DFT results

rearranged form of amorphous InGaZnO4 with OH, recoil ejection of Ga(OH) from the surface, Ga(OH) launched as a whole with 16.61 eV along the outward normal, its Ga having 3 bonds to surface O and lying 2.48 Å below the outermost atom, 1.16 nm² surface cell, T = 0 K, single trajectory / r2SCAN molecular dynamics (remark: may be off, as the trajectory didn't conserve energy well; a learned potential made the glass) / rise of the Ga(OH) (at 82.23 fs) 3.53 Å / rise of the Ga(OH) (at 100.23 fs) 4.01 Å / rise of the Ga(OH) (at 121.23 fs) 4.53 Å / rise of the Ga(OH) (at 143.43 fs) 5.00 Å / rise of the Ga(OH) (at 172.35 fs) 5.52 Å / rise of the Ga(OH) (at 205.35 fs) 6.00 Å
substrate-free HfO<sub>2</sub> film with a thickness of 12 cation layers, cut parallel to the (101) plane of the polar Pca21 crystal, polar c axis, bare surfaces / r2SCAN+rVV10 (remark: the same calculation in HSE06 missed its lab check; it may have no barrier to the lower form; only metastable; the k-mesh can miss a band edge) / ionisation energy (from the bulk band edge, polarization's positive face) 4.69 eV / ionisation energy (from the bulk band edge, polarization's negative face) 8.79 eV
substitutional N on the Si site 2.8 Å below the Si/Ti-terminated C54-TiSi<sub>2</sub>(131) surface, shortest axis a, longest axis c, nitrogen relaxes out of the lattice site / rev-vdW-DF2 / height of N above the clean surface's top atoms -2.90 Å / displacement of N from the lattice site 1.18 Å / distance from N to the nearest Si 1.81 Å / distance from N to the nearest Ti 1.96 Å / Bader charge of N -1.69 e / largest displacement of a host atom 0.47 Å
amorphous HfSiO4, reaction Hf-O + HCl → Hf-Cl + H-O of one molecule with one Hf-O bond, at one 2.16 Å bond picked as typical, with the attacked Hf bonded to 7 O, and the leaving O to 1 Si and 2 Hf at angles of 91° and 137° to the bond / PBE0-D3(BJ) on r2SCAN+rVV10 geometries (remark: a learned potential made the glass) / calculated gap of the cell at Γ (before the molecule comes) 6.71 eV / calculated gap of the cell at Γ (with the molecule beside it, before it reacts) 6.67 eV
gas-phase RuHCl fragmenting into RuH and atomic chlorine / PBE0-D3(BJ)//ωB97X-D3(BJ) (remark: not checked against measurements; a ground state's spin is unsure) / bond dissociation energy at 0 K 3.49 eV
InP, iodine-on-phosphorus substitution (I<sub>P</sub>), defect charge of +2 / r2SCAN + T-matrix (remark: not checked against measurements; the defect's scattering is probably a little low; a weak resonance can come from the cell's size) / resonant phonon-scattering frequency 3.1 THz
OH-terminated SiO<sub>2</sub>(101) (α-cristobalite, single silanols, 4.9 OH nm⁻²), etch step (*O)3Si(OCH3) + HF(g) → (*O)2SiF(OCH3) + *OH (HF breaking the Si-O back bond), 1.63 nm² slab model / r2SCAN+rVV10 (remark: charges from the smooth valence density) / total Bader charge of the atoms that came from the gas (at the transition state) -0.11 e / total Bader charge of the atoms that came from the gas (with the products adsorbed) -0.17 e
bare Co(0001), surface Co atom (bonded to 9 Co, and to 2 C of the adsorbate; 0.1 Å above the adsorbate-free surface's top heavy atom; one of 2 alike) beside reacted PhSH (split into C6H5S (on Co) and H (on Co)), coverage 1.19 per nm² / RPBE ΔSCF on r2SCAN+rVV10 geometries (remark: its lab check passed, but had no case like this; its calibration, in a metal, may not carry over; other products may be lower; about the mean of a spin-split line) / core-level Co 2p3/2 binding energy (from the Fermi level, calibrated to one measured line) 778.18 eV
substrate-free Hf<sub>0.5</sub>Zr<sub>0.5</sub>O<sub>2</sub> film with a thickness of 6 cation layers, cut parallel to the (001) plane of the polar Pca21 crystal, polar axis along c, alternating Hf and Zr planes, 4 H<sub>2</sub>O adsorbed on each surface and 1 H⁺ transferred from the positive to the negative surface per 26 Å² cell / r2SCAN+rVV10 (remark: not checked against measurements; some molecules are loosely bound and turn easily; sensitive to the arrangement of H) / vacuum level at the polarization's positive face minus that at its negative face -0.17 eV
SiPh(OMe)3 adsorbed on β-Si3N4(0001) with 6.0 F and 6.0 NH per nm², 0.67 intact molecules per nm² / r2SCAN+rVV10 / net Bader charge on the adsorbate 0.04 e / vacuum level shift on adsorption -0.44 eV
(0001) surface of 4H-SiC with every top-layer Si atom terminated by a single OH, Hf atom (bonded to 4 Br, and to 3 O of the surface) of intact adsorbed HfBr4, coverage 1.02 × 10¹⁴ cm⁻² / r2SCAN on r2SCAN+rVV10 geometries (remark: an idealized termination) / Bader charge of Hf (ground state) 2.39 e / Bader charge of Hf (with the core hole, counting its charge) 2.31 e / adsorbate's gain of Bader electrons with the core hole (which overstates the charge transfer) 0.25
Cd-for-B substitution in a suspended h-BN monolayer / DFT-HSE06 (remark: such values missed their lab check) / transition level above valence band (+1/0) 0.11 eV / transition level relative to the vacuum level (+1/0) -6.45 eV / transition level above valence band (0/-1) 2.23 eV / transition level relative to the vacuum level (0/-1) -4.33 eV
isolated neutral Rh–Pd diatomic system, most stable electronic state found, E = 0 for the dissociated atoms / scalar-relativistic CCSD(T) (remark: not checked against measurements; less sure, as one determinant describes the pair poorly) / interaction energy (0.45 Å apart) 4026.6 eV / interaction energy (0.5 Å apart) 2967.0 eV / interaction energy (1.5 Å apart) 18.63 eV / interaction energy (1.8 Å apart) 2.583 eV / interaction energy (2 Å apart) -0.445 eV / interaction energy (2.2 Å apart) -1.020 eV
SiF<sub>4</sub>/m-ZrO<sub>2</sub>(-111) (clean surface), 0.75 intact molecules per nm² / r2SCAN+rVV10 (remark: at best metastable, as a reacted form is lower in r2SCAN+rVV10) / deformation energy of the surface 1.30 eV / deformation energy of the adsorbate 3.80 eV / interaction energy of the deformed adsorbate and surface -7.10 eV / nonlocal dispersion term of the adsorption energy -0.34 eV / zero-point energy change on adsorption 0.03 eV / highest harmonic wavenumber of the adsorbate 995 cm-1
low-k organosilicate glass (SiCOH) with a 1:3 CH3:Si ratio (Si<sub>30</sub>C<sub>10</sub>O<sub>55</sub>H<sub>30</sub> supercell), one HF molecule, bottleneck of one cell, d(center–nearest atom) = 2.5 Å in the unperturbed host, guest–host d<sub>min</sub> = 2.26 Å for H···O / r2SCAN on r2SCAN+rVV10 geometries (remark: not checked against measurements; the glass is a bond-switching model; a lower path may be missing) / barrier to permeation (highest point of the easiest path through the glass, relative to the free gas) -0.17 eV / barrier to diffusion (highest point of the easiest path through the glass, relative to the lowest site) 0.28 eV
amorphous phase of In-Ga-Zn-O with 2:1:1 cation stoichiometry, O atom (bonded to 2 In and 1 Zn; 2.90 Å from the defect) at an O vacancy holding two H (charge 0; as two H on metals; the missing O was bonded to 2 Ga and 1 Zn; nearest metals Ga at 1.9 Å, Zn at 1.9 Å, Ga at 2.2 Å, Ga at 2.8 Å and In at 3.6 Å) / LAK on r2SCAN geometries (remark: such values missed their lab check; a learned potential made the glass; includes a lasting rearrangement of the glass) / quadrupole coupling C_Q of ¹⁷O 5.21 MHz